formula	symmetry	case	method	remark	result
BeCN2	I-42d	-	PET-OMat-S (machine-learned potential)	-	direction-averaged lattice contribution to the thermal conductivity at 300 K 20.09 W/m-K; lattice contribution to the thermal conductivity normal to the c axis at 300 K 16.71 W/m-K; κ_ph ∥ c at 300 K 26.84 W/m-K; directionally averaged lattice thermal conductivity at 300 K without isotope scattering 20.12 W/m-K
YHf2TaO8	I-4m2	-	LDA	-	E_form -3.43 eV atom⁻¹
Al1 Ga1 Pt4 Sc6	C2/m, monoclinic	-	SOGGA	-	atomic volume 18.3 Å³ per atom
SiSn	Pmma	+3.6% biaxial strain in the (001) plane	SCAN0	-	calculated E_gap 0.82 eV
ZrTiHf2O8	Immm	-	DD-RSH-CAM+SOC	-	calculated min. direct gap 5.612 eV
B4 Ni1	R-3m, rhombohedral	-2% biaxial strain in the (0001) plane	PBEsol	-	average DOS within approximately ±0.2 eV of the Fermi level 0.165 states/eV per atom; energy relative to the unstrained structure 7.548 meV/atom; mean in-plane stress (negative in compression) -8.418 GPa
Cr1 Nb3 V2	Cmmm, orthorhombic	-	r²SCAN-L	doubtful: the cell and its end members may not have kept one structure	energy relative to the composition-weighted average of V5Cr and Nb5Cr in their Cmmm forms 29.17 meV/atom
Al1 Ba1 Ga2 Zn1	I-4m2, tetragonal	-	PET-MAD-S 1.6 (machine-learned potential)	-	atomic volume 22.2 Å³ per atom
F4 K2 Pt1	P4/mmm, tetragonal	-	r2SCAN	-	atomic volume 18.2 Å³ per atom
Ag1 Ni3 Ru2	P4/mmm, tetragonal	on the lattice of Fe2Ni3Ag	PBEsol	without LO-TO splitting	highest-frequency Γ mode without LO–TO splitting 298 cm-1
Cd1 F6 Sr1 Zn1	P312, trigonal	-	GW (G0W0 from r²SCAN)	-	calculated E_gap 8.04 eV
cubic Mn2RuSn	F-43m, cubic	-1.5% biaxial strain in the (111) plane	optB86b-vdW+SOC	-	calculated E_gap 0.00 eV